{"compound": "bare Mo(110)", "system": "reaction Mo(C6H6)2 → C12H11Mo* + H* (by C-H scission) at a full inhibitor layer of bis(dimethylamino)dimethylsilane (bound by SiMe2(NMe2)2 → SiC6H17N2* + ½ H2; 2.0 per nm²), less one molecule per cell,, 1.54 nm² cell", "method": "r²SCAN+rVV10", "remark": "an unconfirmed saddle; its electronic state is in doubt; the inhibitors move aside, over an unknown barrier", "Bader charge on the reacting Mo atom in the transition state [e]": 0.29, "Bader charge on the reacting C atom in the transition state [e]": -0.39, "Bader charge on the reacting H atom in the transition state [e]": -0.17}